Calculated properties

Na<sub>2</sub>AlGaTe<sub>4</sub> [#121]; WC; formation enthalpy -0.62 eV per atom
NiCu<sub>4</sub> [#87]; PBEsol (remark: without LO-TO splitting); highest-frequency Γ mode without LO–TO splitting 250 cm^-1
Mg<sub>2</sub>CdZnO<sub>4</sub> [#115], -0.5% uniaxial strain along [001]; r2SCAN; lattice parameter a 3.314 Å; c 9.325 Å; density 4.708 g/cc; ⟨d<sub>NN</sub>⟩ 2.001 Å; smallest first-neighbour distance of oxygen 1.973 Å; maximum first-shell bond length around oxygen 2.187 Å
Pb<sub>5</sub>S<sub>4</sub>Se [#139]; PBEsol (remark: without LO-TO splitting); highest-frequency Γ mode without LO–TO splitting 218 cm^-1
ScIn<sub>3</sub>AlN<sub>5</sub> [#160], +3% uniaxial strain along [1-100]; PBEsol (remark: without LO-TO splitting); highest-frequency Γ mode without LO–TO splitting 717 cm^-1
Be<sub>2</sub>CuAlTe<sub>4</sub> [#121], at 3 GPa; HSE06; lowest zone-center optical phonon frequency (negative if imaginary) 76.19 cm^-1
Ti<sub>2</sub>Rh<sub>2</sub>BiAs [#115]; PBEsol; K<sub>0</sub> 154 GPa
Mg2TiGeO6 [R3]; PET-OMAD-S (machine-learned potential); volume 10.0 Å3/atom